Computed values

- monoclinic C7H10O5 in P2_1, no. 4: r2SCAN+D3(BJ) (remark: doubtful) hole eff. mass (directional harmonic avg.) 7.157 mₑ
- orthorhombic AgLaSSrTe2 in Cmcm, no. 63: r2SCAN hole eff. mass (directional harmonic avg.) 0.574 mₑ